Computed values

tetragonal V₄WCr₅ (#123)
functional: r2SCAN
D(E_F): 0.79 per eV per atom

orthorhombic UTcS₃ (#62)
functional: r2SCAN
Fermi-level DOS including spin-orbit effects: 0.48 per eV per atom

tetragonal V₄Ir₅Al (#123)
functional: r2SCAN
Bader volume averaged over V sites: 9.1 Å3
Bader volume averaged over Ir sites: 19.3 Å3
Bader volume averaged over Al sites: 4.2 Å3

MnNbO3 (P-1)
functional: r2SCAN+U
elastic modulus c44: 43.0 GPa
elastic modulus c55: 51.8 GPa
elastic modulus c66: 68.5 GPa
elastic modulus c14: 13.0 GPa
elastic modulus c15: -10.9 GPa
elastic modulus c16: -13.8 GPa